The reaction H2O(g) → OH* + H* (dissociative adsorption; OH goes to the In adatom and H to the N rest atom) at an adatom and the nearest rest atom (bare In and bare N) on In-adatom-stabilized clean InN(000-1)-(2×2) surface (A = 1.30 nm² per surface cell) was studied in r2SCAN+rVV10, where its O–In distance for the bond formed in the reaction, in the product equals 2.00 Å and its H–N distance for the bond formed in the reaction, in the product equals 1.02 Å.